An O atom (bonded to 4 In; 2.58 Å from the defect) at an O vacancy holding one H (charge +1; as H on metal; the missing O was bonded to 3 In and 1 Ga; nearest metals In at 2.0 Å, In at 2.1 Å, Ga at 2.1 Å, In at 2.7 Å and Ga at 3.7 Å) in amorphous In-Ga mixed oxide with a molar In-to-Ga ratio of 3:1 was studied in LAK on r2SCAN geometries (remark: such values missed their lab check; a learned potential made the glass), where its ¹⁷O C_Q equals 2.11 MHz.
An O atom (neighbours Ga at 1.83 Å (which has 4 O), Zn at 1.92 Å (4 O), Zn at 2.03 Å (4 O), Zn at 2.14 Å (3 O); 2.46 Å from the defect) at an O vacancy (charge 0; the missing O was bonded to 1 Ga and 2 Zn; nearest metals Zn at 1.6 Å, Zn at 1.6 Å, Ga at 2.4 Å, Zn at 2.7 Å and Zn at 2.8 Å) in amorphous Ga-Zn mixed oxide with a molar Ga-to-Zn ratio of 1:5 was studied in r2SCAN (remark: such values missed their lab check; a learned potential made the glass), where its ¹⁷O C_Q equals -3.02 MHz and its asymmetry η$_Q$ of the quadrupole coupling tensor equals 0.24.
An O atom (bonded to 2 In and 2 Zn; 2.74 Å from the defect) at an O vacancy (charge +2; the missing O was bonded to 2 In and 2 Zn; nearest metals Zn at 2.1 Å, In at 2.3 Å, In at 2.3 Å, Zn at 2.4 Å and Zn at 3.5 Å) in non-crystalline In–Ga–Zn oxide with [In]:[Ga]:[Zn] = 2:1:3 was studied in LAK on r2SCAN geometries (remark: such values missed their lab check; a learned potential made the glass), where its ¹⁷O C_Q equals 2.14 MHz.
An O atom (bonded to 2 Ga and 1 Zn at 1.82 to 2.02 Å) in non-crystalline In–Ga–Zn oxide with [In]:[Ga]:[Zn] = 1:4:1 (no defects, quench #6) was studied in r2SCAN (remark: such values missed their lab check; a learned potential made the glass), where its ¹⁷O C_Q equals 4.91 MHz and its asymmetry η$_Q$ of the quadrupole coupling tensor equals 0.32.
An O atom (bonded to 2 Ga and 1 Zn at 1.84 to 2.01 Å) (the higher in coupling of 2 such) in amorphous Ga-Zn oxide (Ga:Zn = 1:1) (defect-free, quenched sample 8) was studied in r2SCAN (remark: such values missed their lab check; a learned potential made the glass), where its ¹⁷O C_Q equals 4.76 MHz and its asymmetry η$_Q$ of the quadrupole coupling tensor equals 0.51.
Within HSE06 on r2SCAN geometries, an O atom (bonded to 2 In and 2 Zn; 3.01 Å from the defect) at an O vacancy (charge 0; the missing O was bonded to 4 Zn; nearest metals Zn at 1.6 Å, Zn at 1.6 Å, Zn at 1.7 Å, Zn at 2.1 Å and Ga at 3.5 Å) in non-crystalline In–Ga–Zn oxide with [In]:[Ga]:[Zn] = 5:1:6 (remark: such values missed their lab check; a learned potential made the glass) is found to have a ¹⁷O C_Q of 4.11 MHz.
Within r2SCAN, an O atom (bonded to 1 In and 3 Zn; 3.29 Å from the defect) at an O vacancy holding one H (charge -1; as H on metal; the missing O was bonded to 2 In and 2 Zn; nearest metals Zn at 1.8 Å, Zn at 1.9 Å, In at 2.1 Å, In at 2.6 Å and Zn at 3.7 Å) in amorphous In-Ga-Zn oxide (In:Ga:Zn = 3:1:1) (remark: such values missed their lab check; a learned potential made the glass; it may ionize in a larger cell; metals trap two of the electrons, and in HSE06 such forms are almost never as stable as charge +1) is found to have a ¹⁷O C_Q of 1.14 MHz and an asymmetry η$_Q$ of the quadrupole coupling tensor of 0.30.
An O atom (bonded to 1 In and 2 Ga; 2.20 Å from the defect) at interstitial H (charge +1; as a hydroxyl; nearest metals Ga at 2.5 Å, In at 2.7 Å, Ga at 2.9 Å, In at 3.1 Å and Zn at 3.1 Å) in a-InGaZnO$_4$ model prepared by cooling at 3 K/ps was studied in LAK on r2SCAN geometries (remark: such values missed their lab check; a learned potential made the glass; the sign means little, as η is near 1), where its ¹⁷O C_Q equals -3.50 MHz.
Within LAK on r2SCAN geometries, an O atom (neighbours Zn at 1.91 Å (which has 4 O), Zn at 1.94 Å (4 O), In at 2.14 Å (5 O), In at 2.37 Å (4 O); 3.3 Å from the defect) at an O vacancy holding one H (charge -1; as H on metal; the missing O was bonded to 3 In and 1 Zn; nearest metals In at 2.1 Å, Zn at 2.3 Å, In at 2.4 Å, In at 2.4 Å and In at 3.1 Å) in non-crystalline In–Ga–Zn oxide with [In]:[Ga]:[Zn] = 1:3:6 (remark: such values missed their lab check; a learned potential made the glass; it may ionize in a larger cell; metals trap two of the electrons, and in HSE06 such forms are almost never as stable as charge +1) is found to have a ¹⁷O C_Q of 1.47 MHz and an asymmetry η$_Q$ of the quadrupole coupling tensor of 0.75.
Within r2SCAN, an O atom (bonded to 3 In at 2.07 to 2.12 Å) in amorphous In-Ga mixed oxide with a molar In-to-Ga ratio of 2:1 (no defects, quench #7) (remark: such values missed their lab check; a learned potential made the glass; the sign means little, as η is near 1) is found to have a ¹⁷O C_Q of 3.77 MHz and an asymmetry η$_Q$ of the quadrupole coupling tensor of 0.96.
An O atom (bonded to 2 In and 1 Zn; 1.58 Å from the defect) at interstitial H (charge -1; as a hydroxyl; nearest metals In at 2.5 Å, In at 2.5 Å, In at 2.7 Å, Zn at 2.8 Å and In at 2.9 Å) in amorphous In-Zn mixed oxide with a molar In-to-Zn ratio of 1:1 was studied in HSE06 on r2SCAN geometries (remark: such values missed their lab check; a learned potential made the glass; it may ionize in a larger cell; metals trap two of the electrons, and in HSE06 such forms are almost never as stable as charge +1), where its ¹⁷O C_Q equals 3.45 MHz.
An O atom (bonded to 1 Ga and 3 Zn; 3.15 Å from the defect) at interstitial H (charge +1; as a hydroxyl; nearest metals Zn at 2.3 Å, Zn at 2.4 Å, Ga at 2.5 Å, Zn at 2.8 Å and Zn at 3.0 Å) in amorphous Ga-Zn mixed oxide with a molar Ga-to-Zn ratio of 1:2 was studied in HSE06 on r2SCAN geometries (remark: such values missed their lab check; a learned potential made the glass), where its ¹⁷O C_Q equals 5.49 MHz.
An O atom (bonded to 2 In and 2 Zn at 1.93 to 2.55 Å) in amorphous In-Zn oxide (In:Zn = 1:3) (defect-free, quenched sample 7) was studied in r2SCAN (remark: such values missed their lab check; a learned potential made the glass), where its ¹⁷O C_Q equals -2.43 MHz and its asymmetry η$_Q$ of the quadrupole coupling tensor equals 0.77.
Within r2SCAN, an O atom (bonded to 3 Ga at 1.81 to 2.06 Å) in amorphous In-Ga mixed oxide with a molar In-to-Ga ratio of 1:5 (no defects, quench #3) (remark: such values missed their lab check; a learned potential made the glass) is found to have a ¹⁷O C_Q of 5.18 MHz and an asymmetry η$_Q$ of the quadrupole coupling tensor of 0.34.
An O atom (bonded to 3 Ga; 2.76 Å from the defect) at an O vacancy holding one H (charge -1; as H on metal; the missing O was bonded to 2 Ga and 1 Zn; nearest metals Ga at 1.4 Å, Zn at 1.8 Å, Ga at 2.2 Å, Ga at 3.1 Å and Ga at 3.2 Å) in amorphous Ga-Zn mixed oxide with a molar Ga-to-Zn ratio of 2:1 was studied in LAK on r2SCAN geometries (remark: such values missed their lab check; a learned potential made the glass; metals trap two of the electrons), where its ¹⁷O C_Q equals 5.60 MHz.
An O atom (bonded to 2 In and 1 Ga; 3.47 Å from the defect) at interstitial H (charge -1; as H on metal; nearest metals Ga at 1.5 Å, Ga at 2.8 Å, Ga at 3.0 Å, Ga at 3.3 Å and In at 3.4 Å) in amorphous In-Ga oxide (In:Ga = 1:2) was studied in LAK on r2SCAN geometries (remark: such values missed their lab check; a learned potential made the glass; usually not the lowest form at this charge), where its ¹⁷O C_Q equals 4.59 MHz.
An O atom (bonded to 2 In and 2 Zn at 2.00 to 2.30 Å) in non-crystalline In–Ga–Zn oxide with [In]:[Ga]:[Zn] = 1:2:1 (no defects, quench #6) was studied in r2SCAN (remark: such values missed their lab check; a learned potential made the glass), where its ¹⁷O C_Q equals 1.69 MHz and its asymmetry η$_Q$ of the quadrupole coupling tensor equals 0.33.
An O atom (bonded to 3 In at 2.04 to 2.10 Å) in amorphous In-Zn mixed oxide with a molar In-to-Zn ratio of 1:2 (no defects, quench #5) was studied in r2SCAN (remark: such values missed their lab check; a learned potential made the glass; the sign means little, as η is near 1), where its ¹⁷O C_Q equals 4.25 MHz and its asymmetry η$_Q$ of the quadrupole coupling tensor equals 0.96.
Within r2SCAN, an O atom (bonded to 1 In and 2 Ga at 1.81 to 2.16 Å) in non-crystalline In–Ga–Zn oxide with [In]:[Ga]:[Zn] = 2:3:1 (no defects, quench #4) (remark: such values missed their lab check; a learned potential made the glass) is found to have a ¹⁷O C_Q of 4.17 MHz and an asymmetry η$_Q$ of the quadrupole coupling tensor of 0.62.
Within HSE06 on r2SCAN geometries, an O atom (bonded to 3 In and 1 Zn; 2.58 Å from the defect) at an O vacancy (charge 0; the missing O was bonded to 1 In, 1 Ga and 2 Zn; nearest metals Ga at 1.7 Å, Zn at 2.0 Å, In at 2.4 Å, Zn at 2.5 Å and Ga at 3.2 Å) in non-crystalline In–Ga–Zn oxide with [In]:[Ga]:[Zn] = 3:2:1 (remark: such values missed their lab check; a learned potential made the glass) is found to have a ¹⁷O C_Q of -2.96 MHz.
Within HSE06 on r2SCAN geometries, an O atom (bonded to 4 In; 3.80 Å from the defect) at an O vacancy holding one H (charge -1; as H on metal; the missing O was bonded to 2 In and 2 Zn; nearest metals Zn at 1.8 Å, In at 1.8 Å, Zn at 2.3 Å, In at 2.3 Å and Zn at 3.3 Å) in amorphous In-Zn oxide (In:Zn = 2:1) (remark: such values missed their lab check; a learned potential made the glass; the structure isn't a minimum in HSE06; it may ionize in a larger cell; metals trap two of the electrons, and in HSE06 such forms are almost never as stable as charge +1) is found to have a ¹⁷O C_Q of -1.68 MHz.
Within r2SCAN, an O atom (bonded to 4 In at 2.15 to 2.35 Å) in amorphous In-Zn mixed oxide with a molar In-to-Zn ratio of 5:1 (no defects, quench #6) (remark: such values missed their lab check; a learned potential made the glass) is found to have a ¹⁷O C_Q of -1.84 MHz and an asymmetry η$_Q$ of the quadrupole coupling tensor of 0.84.
Within r2SCAN, an O atom (bonded to 3 Ga; 3.52 Å from the defect) at interstitial H (charge -1; as a hydroxyl; nearest metals Ga at 2.5 Å, Zn at 2.6 Å, Ga at 2.7 Å, Zn at 2.8 Å and Ga at 3.0 Å) in amorphous Ga-Zn mixed oxide with a molar Ga-to-Zn ratio of 5:1 (remark: such values missed their lab check; a learned potential made the glass; metals trap two of the electrons) is found to have a ¹⁷O C_Q of 5.89 MHz and an asymmetry η$_Q$ of the quadrupole coupling tensor of 0.04.
An O atom (bonded to 4 Zn; 2.95 Å from the defect) at an O vacancy holding one H (charge +1; as H on metal; the missing O was bonded to 2 In and 2 Zn; nearest metals Zn at 1.9 Å, In at 2.2 Å, In at 2.4 Å, Zn at 2.7 Å and Zn at 3.6 Å) in amorphous In-Zn mixed oxide with a molar In-to-Zn ratio of 1:5 was studied in LAK on r2SCAN geometries (remark: such values missed their lab check; a learned potential made the glass), where its ¹⁷O C_Q equals -1.74 MHz.